DFT results

triclinic Hf2Nb2SeS3Te4 (P1, No. 1) by r2SCAN+D3(BJ) (remark: doubtful: the average over energy may be far from the value at the Fermi level itself, and can even change the other way) => electronic density of states near the Fermi level (within about 0.4 eV) 0.465 states/eV per atom
Zr5Ga4 (P63/mcm), Na substituting for Zr (14-fold site), 1 in 20 by r²SCAN => electronic density of states near the Fermi level (within about 0.4 eV) 0.809 states/eV per atom
rhombohedral Al8C3N4 (R-3m, No. 166), hydrogen-for-nitrogen substitution (H(N)) (site 2 of 2), substitution level 1/12 by HSE06 => electronic density of states near the Fermi level (within about 0.4 eV) 0.061 states/eV per atom
Pd7SnGe2 (Fmmm), Ag substituting for Pd (11-fold site), 1 in 21 by PBEsol => electronic density of states near the Fermi level (within about 0.4 eV) 0.341 states/eV per atom